Calculated properties

Within r2SCAN+rVV10, a surface Si atom (bonded to O and 2 C, and to O of the adsorbate; 1.4 Å below the adsorbate-free surface's top heavy atom) beside reacted SOCl2 (turned into CH3Cl2OS (with CH3 from the slab, on Si)) on (101)-oriented α-cristobalite SiO₂ with surface concentrations of 2.4 × 10¹⁴ OSi(CH3)3/cm² and 2.4 × 10¹⁴ OH/cm² (coverage 0.61 per nm²) (remark: one of several forms of this termination; other products may be lower) is found to have a silicon–oxygen bond length of 1.65 Å, a silicon–carbon bond length of 1.85 Å and a surface–adsorbate Si–O bond length of 1.67 Å.